At the HSE06 level, a pair made of a N monovacancy and Sc at the Ga position in wurtzite GaN [P6<sub>3</sub>mc, #186] shows a total magnetization for charge state q = +3 of 0 Bohr magnetons, a total magnetization for charge state q = +2 of 1 Bohr magnetons, a total magnetization for charge state q = +1 of 0 Bohr magnetons and a total magnetization for charge state q = 0 of 1 Bohr magnetons. According to r²SCAN+rVV10, NaHoSe<sub>2</sub>(10-14) surface [R-3m, #166] (terminated by NaHoSe<sub>2</sub> over NaHoSe<sub>2</sub>) (remark: 4f levels left out) has a mean tensile surface stress (τ<sub>11</sub> + τ<sub>22</sub>)/2 of 0.6 N/m. According to r²SCAN, dilute Mg at the Mo position in MoB [I4<sub>1</sub>/amd, #141] (remark: with a chemical potential of -0.75 eV for the replaced atom) has a ΔH<sub>sol</sub> (elemental solute reference) of 0.37 eV. At the r²SCAN level, Al<sub>5</sub>O<sub>3</sub>N<sub>3</sub>(010) surface [Pmm2, #25] (terminated by AlN over AlN and O and, on the other side, terminated by AlN over O) shows a surface energy averaged over both terminations of 2.40 J/m^2, a filled surface-state level above E<sub>v</sub> of 0.18 eV, a depth of empty surface states below the conduction band minimum of 0.86 eV and a mean tensile surface stress τ (in-plane average) of -2.6 N/m. According to HSE06, Hg<sub>3</sub>CdS<sub>4</sub>(001) surface [I-42m, #121] (terminated by half a layer of Hg over 2 S, from the bulk band edges) has an IP of 6.00 eV. At the r²SCAN level, KClO<sub>3</sub>(100) surface [Pnma, #62] (terminated by 2 O over K) shows an E<sub>surf</sub> of 0.15 J/m^2. At the r²SCAN with HSE06 band edges level, Zr at the Sc position in CaSc<sub>2</sub>O<sub>4</sub> [Cmcm, #63] (remark: further charges may be stable) shows a number of unpaired electrons per defect of charge +1 of 0.00 and a number of unpaired electrons per defect of charge 0 of 1. At the r²SCAN level, FeSeS(001) surface [Pmn2<sub>1</sub>, #31] (terminated by S over Fe, from the bulk band edges) shows a CBM depth below vacuum of 4.76 eV.